Simulation summary

Ni3Al4 (No. 12) was studied in DFT-PBEsol (remark: without LO-TO splitting), where its maximum zone-center phonon frequency (no LO-TO splitting) equals 427 cm⁻¹.
Within DFT (LDA), In4AlP3As2 (No. 160) (remark: without LO-TO splitting) is found to have a maximum zone-center phonon frequency (no LO-TO splitting) of 377 cm⁻¹.
Within HSE06@PBE, ordered Ga0.5Al0.5N (No. 21) (under -1.5% of biaxial strain in the (110) plane ({100} on the underlying cubic axes)) is found to have a calculated largest gap near EF of 4.255 eV and a calculated energy separation between the highest filled and lowest empty states of 4.255 eV.
In4As3P (P-43m) was studied in PET-MAD-S 1.6 (machine-learned potential), where its mean atomic volume equals 28 Å³ per atom.
YScNb2O8 (P2) was studied in DFT-r2SCAN, where its hole eff. mass (directional harmonic avg.) equals 1.849 m_0.
MnSe (No. 194) was studied in WC (remark: not the ground state), where its total magnetic moment per atom equals 2.0 μ_B/atom.
Within DFT-r2SCAN, a C_{N} center (1-fold site) in GaAlNAs (No. 156) (12.5% C) is found to have a unit-cell edge length a of 3.568 Å, a cell length c of 11.99 Å, an average distance from the dopant site to its nearest neighbor of 1.944 Å and a volume change per atom of -0.665 %.
Within DFT-r2SCAN, K3SbS4 (I-43m) is found to have a ΔEf of -1.1 eV atom⁻¹.
A (10-10) slab of wurtzite ZnSe (10.3 Å film) was studied in DFT (LDA), where its ionisation energy equals 5.7 eV. As measured, ZnSe (F-43m) has an ionisation energy of 6.7 eV (sum of band gap and electron affinity).
A (100) slab of ordered Ge0.5Si0.5O2 (No. 65) (6.1 Å film) was studied in DFT-PBEsol, where its ionisation energy equals 8.2 eV.
Within WC, a (11-20) slab of TlYS2 (No. 166) (7.9 Å film) is found to have an electron affinity (EA) of 3.0 eV.
An As_{Sn} center in AuSn (No. 63) (under -1.5% of biaxial strain in the (11-20) plane, 1 in 16) was studied in DFT-PBEsol, where its unit-cell edge length a equals 4.412 Å, its unit cell dimension b equals 7.397 Å, its cell length c equals 5.451 Å, its average distance from the impurity site to the 6 nearest atoms equals 2.785 Å and its volume change per atom equals -0.692 %.